Calculations on K₃CmBr₆ (space group P2₁/c) with r²SCAN+rVV10 yield a volume of 35.2 Å³ per atom.

Calculations on Au₇Zn₂Al₂ (space group Imm2) with r2SCAN meta-GGA yield an interband ε2 (0.5 eV) of 145, an interband ε2 (0.75 eV) of 64, an interband ε2 (1 eV) of 45, an interband ε2 (1.25 eV) of 31, an interband ε2 (1.5 eV) of 24 and an interband ε2 (2 eV) of 16.